r2SCAN meta-GGA run on Sr2MgPt2Al [Ibam] finished: interband ε2 (0.5 eV) = 45, interband ε2 (0.75 eV) = 28, interband ε2 (1 eV) = 20, interband ε2 (1.25 eV) = 21, interband ε2 (1.5 eV) = 23, interband ε2 (2 eV) = 15
r2SCAN meta-GGA run on Ni2Ga2Si [P-3m1] finished: interband ε2 (3 eV) = 15, interband ε2 (5 eV) = 13
r2SCAN meta-GGA run on SrRu2GeP [I4mm] finished: interband ε2 (3 eV) = 10, interband ε2 (5 eV) = 7.3
r2SCAN meta-GGA run on Mg4PtGa3 [Pmm2] finished: interband ε2 (0.5 eV) = 90, interband ε2 (0.75 eV) = 50, interband ε2 (1 eV) = 39, interband ε2 (1.25 eV) = 28, interband ε2 (1.5 eV) = 24, interband ε2 (2 eV) = 32
r2SCAN meta-GGA run on YPt4Zn [F-43m] finished: interband ε2 (3 eV) = 12, interband ε2 (5 eV) = 7.6
r2SCAN meta-GGA run on Mg5CuGa4 [P4/mmm] finished: interband ε2 (0.5 eV) = 107, interband ε2 (0.75 eV) = 61, interband ε2 (1 eV) = 49, interband ε2 (1.25 eV) = 21, interband ε2 (1.5 eV) = 13, interband ε2 (2 eV) = 9.9
r2SCAN meta-GGA run on MgTiRh2 [Fm-3m] finished: interband ε2 (3 eV) = 15, interband ε2 (5 eV) = 9.2
r2SCAN meta-GGA run on Sc6Ni2In [Immm] finished: interband ε2 (0.5 eV) = 48, interband ε2 (0.75 eV) = 39, interband ε2 (1 eV) = 41, interband ε2 (1.25 eV) = 35, interband ε2 (1.5 eV) = 26, interband ε2 (2 eV) = 17
r2SCAN meta-GGA run on TiCuSiAs [P4/nmm] finished: interband ε2 (0.5 eV) = 28, interband ε2 (0.75 eV) = 31, interband ε2 (1 eV) = 28, interband ε2 (1.25 eV) = 28, interband ε2 (1.5 eV) = 27, interband ε2 (2 eV) = 19
r2SCAN meta-GGA run on La2Pd4GaSn [P-3m1] finished: interband ε2 (3 eV) = 9.6, interband ε2 (5 eV) = 7.8
r2SCAN meta-GGA run on NiAs-type NiPo finished: interband ε2 (3 eV) = 12, interband ε2 (5 eV) = 5.7
r2SCAN meta-GGA run on Rh8Sn [I4/mmm] finished: interband ε2 (0.5 eV) = 205, interband ε2 (0.75 eV) = 109, interband ε2 (1 eV) = 74, interband ε2 (1.25 eV) = 59, interband ε2 (1.5 eV) = 43, interband ε2 (2 eV) = 28
r2SCAN meta-GGA run on La3NiPd2Sn3 [P-62m] finished: interband ε2 (3 eV) = 15, interband ε2 (5 eV) = 8.1
r2SCAN meta-GGA run on CaZn11Al [C2/m] finished: interband ε2 (3 eV) = 14, interband ε2 (5 eV) = 3.4
r2SCAN+rVV10 run on Ca2RhBi2 [C2/m] finished: interband ε2 (0.5 eV) = 36, interband ε2 (0.75 eV) = 32, interband ε2 (1 eV) = 18, interband ε2 (1.25 eV) = 13, interband ε2 (1.5 eV) = 13, interband ε2 (2 eV) = 12
r2SCAN meta-GGA run on La2Ir4Ge3P [P-4m2] finished: interband ε2 (3 eV) = 13, interband ε2 (5 eV) = 11
r2SCAN meta-GGA run on SrMg2InSn [I4mm] finished: interband ε2 (3 eV) = 16, interband ε2 (5 eV) = 4.2
r2SCAN meta-GGA run on BaAuInGe2 [I4mm] finished: interband ε2 (0.5 eV) = 86, interband ε2 (0.75 eV) = 28, interband ε2 (1 eV) = 25, interband ε2 (1.25 eV) = 20, interband ε2 (1.5 eV) = 13, interband ε2 (2 eV) = 10
r2SCAN meta-GGA run on Sc3ZrNi2 [Pmc2_1] finished: interband ε2 (0.5 eV) = 56, interband ε2 (0.75 eV) = 32, interband ε2 (1 eV) = 24, interband ε2 (1.25 eV) = 22, interband ε2 (1.5 eV) = 21, interband ε2 (2 eV) = 19
r2SCAN meta-GGA run on Sr2Pd4AgIn3 [P-4m2] finished: interband ε2 (3 eV) = 6.0, interband ε2 (5 eV) = 3.6
r2SCAN meta-GGA run on TaGeSi [P4/nmm] finished: interband ε2 (0.5 eV) = 35, interband ε2 (0.75 eV) = 18, interband ε2 (1 eV) = 19, interband ε2 (1.25 eV) = 16, interband ε2 (1.5 eV) = 13, interband ε2 (2 eV) = 11
r2SCAN meta-GGA run on Y2Pt4Ga3Ge [P-4m2] finished: interband ε2 (3 eV) = 9.1, interband ε2 (5 eV) = 7.8
r2SCAN meta-GGA run on TaAgAu4 [P4/mmm] finished: interband ε2 (0.5 eV) = 60, interband ε2 (0.75 eV) = 58, interband ε2 (1 eV) = 53, interband ε2 (1.25 eV) = 32, interband ε2 (1.5 eV) = 28, interband ε2 (2 eV) = 13
r2SCAN meta-GGA run on Sr3Ni4Si4 [Immm] finished: interband ε2 (0.5 eV) = 73, interband ε2 (0.75 eV) = 38, interband ε2 (1 eV) = 36, interband ε2 (1.25 eV) = 19, interband ε2 (1.5 eV) = 14, interband ε2 (2 eV) = 11
r2SCAN meta-GGA run on Ca2AgZn4Al3 [P-4m2] finished: interband ε2 (3 eV) = 12, interband ε2 (5 eV) = 4.8
r2SCAN meta-GGA run on Sr2AmVO6 [Fm-3m] finished: interband ε2 (3 eV) = 0.83, interband ε2 (5 eV) = 2.6
r2SCAN meta-GGA run on Ca2Pt3Ga [R-3m] finished: interband ε2 (0.5 eV) = 54, interband ε2 (0.75 eV) = 82, interband ε2 (1 eV) = 44, interband ε2 (1.25 eV) = 27, interband ε2 (1.5 eV) = 27, interband ε2 (2 eV) = 19
r2SCAN meta-GGA run on ZrPdAuGa [F-43m] finished: interband ε2 (0.5 eV) = 15, interband ε2 (0.75 eV) = 25, interband ε2 (1 eV) = 28, interband ε2 (1.25 eV) = 23, interband ε2 (1.5 eV) = 23, interband ε2 (2 eV) = 16
r2SCAN meta-GGA run on BaAlSn2 [Cmcm] finished: interband ε2 (3 eV) = 17, interband ε2 (5 eV) = 5.2
r2SCAN meta-GGA run on Ag8In2Al [C2/m] finished: interband ε2 (3 eV) = 10, interband ε2 (5 eV) = 3.3
r2SCAN meta-GGA run on SrZnIn [P-6m2] finished: interband ε2 (0.5 eV) = 7.9, interband ε2 (0.75 eV) = 19, interband ε2 (1 eV) = 28, interband ε2 (1.25 eV) = 25, interband ε2 (1.5 eV) = 20, interband ε2 (2 eV) = 13
r2SCAN meta-GGA run on ScFe3Rh4 [P4/mmm] finished: interband ε2 (0.5 eV) = 34, interband ε2 (0.75 eV) = 25, interband ε2 (1 eV) = 27, interband ε2 (1.25 eV) = 25, interband ε2 (1.5 eV) = 27, interband ε2 (2 eV) = 34